DFT results

HSE06, of the electrons alone, at long wavelengths gives LiLaO(OH)2 (P21/m) an optical anisotropy Δn of 0.126 and a refractive index of 1.542.
r2SCAN+rVV10 predicts that ScTh2Te4 (scandium thorium telluride) (C2/m, #12) has a formation energy of -1.34 eV per atom.
HSE06 predicts that RbPbF3 (R3c) has a computed Eg of 5.15 eV.
r2SCAN gives NaVMoO6 (sodium vanadium molybdenum oxide) (Cm, #8) a volume of 12.9 Å^3/atom.